r²SCAN+rVV10 gives Rb₃ScV₂O₈ [P-3m1, no. 164] a ΔE_f of -2.8 eV per atom.
r²SCAN+rVV10 predicts that In₃₂GeP₃₁ [P-43m, no. 215] has a ΔE_f of -0.3 eV per atom.
r²SCAN predicts that LaAgF₄ [P4/mmm, no. 123] has a ΔE_f of -3.3 eV per atom.
r²SCAN gives CoIn₃ [P4₂/mnm, no. 136] a ΔE_f of 0.0 eV per atom.
r²SCAN predicts that SrBiO₂(NO₃) [Cm, no. 8] has a ΔE_f of -1.5 eV per atom.
rev-vdW-DF2 gives Bi₂AsS₂ [P-1, no. 2] a ΔE_f of -0.1 eV per atom.
r²SCAN predicts that Sb₅Se₅S₂ [C2/m, no. 12] has a ΔE_f of -0.2 eV per atom.
r²SCAN gives Mg₅Ag₃ [I4/mcm, no. 140] a ΔE_f of -0.2 eV per atom.
HSE06 gives La2TaNb(PO4)4(SO4)2 [P1] a ΔE_f of -2.5 eV per atom.
r²SCAN gives Sc8C3N [R-3m] a ΔE_f of -0.8 eV per atom.
r²SCAN predicts that Zr5CuIn3 [P-62m] has a ΔE_f of -0.3 eV per atom.
r²SCAN+rVV10 predicts that Ag₃PTe₄ [P2₁, no. 4] (no spin) has a ΔE_f of 0.0 eV per atom.
HSE06 gives PtSnS [P213] a ΔE_f of -0.7 eV per atom.
r²SCAN gives HfTi₂C₂ [C2/c, no. 15] a ΔE_f of -0.8 eV per atom.
r²SCAN+U predicts that Mg₇Ge₉O₂₄ [R3, no. 146] (no spin) has a ΔE_f of -2.3 eV per atom.
PBE0 gives Ba₄CaCuSi₈B₄O₂₈ [Fmm2, no. 42] a ΔE_f of -2.9 eV per atom.
HSE06 gives NaC₅H₂O₅N₃·2H₂O [P-1, no. 2] a ΔE_f of -0.5 eV per atom.
r²SCAN+rVV10 gives CuIn₃₁Te₁₆S₃₂ [Cm, no. 8] (no spin) a ΔE_f of -0.6 eV per atom.
r²SCAN+rVV10 predicts that Ba4P2O [Cmce] has a ΔE_f of -1.7 eV per atom.
r²SCAN gives Cu₂BeSiTe₄ [I-4, no. 82] a ΔE_f of -0.2 eV per atom.
r²SCAN gives HgCd₂Se₃ [Cc, no. 9] a ΔE_f of -0.6 eV per atom.
r²SCAN+rVV10 gives Ge₂Te₃ [C2/m, no. 12] a ΔE_f of 0.0 eV per atom.
r²SCAN predicts that MgRh₃ [Imm2, no. 44] has a ΔE_f of -0.3 eV per atom.
r²SCAN predicts that Sc6SiSe5 [C2/m] has a ΔE_f of -1.7 eV per atom.
r²SCAN gives HoFe₄P₂ [P4₂/mnm, no. 136] a ΔE_f of -0.7 eV per atom.
HSE06 predicts that Ca₆ScCr(BO₃)₆ [R-3, no. 148] has a ΔE_f of -2.9 eV per atom.
r²SCAN gives Nd3Ni2Sn7 [Cmmm] a ΔE_f of -0.6 eV per atom.
r²SCAN predicts that UHf₂N₄ [Cmcm, no. 63] has a ΔE_f of -1.9 eV per atom.
r²SCAN+rVV10 gives Sr₄SiAs₄ [P-43n, no. 218] a ΔE_f of -1.2 eV per atom.
HSE06 predicts that SrGe₄O₉ [P321, no. 150] has a ΔE_f of -2.0 eV per atom.
r²SCAN predicts that Sc₂Ti₂N₃ [C2/m, no. 12] has a ΔE_f of -1.8 eV per atom.
HSE06+D3 gives Te3SeO8 [P-1] a ΔE_f of -0.9 eV per atom.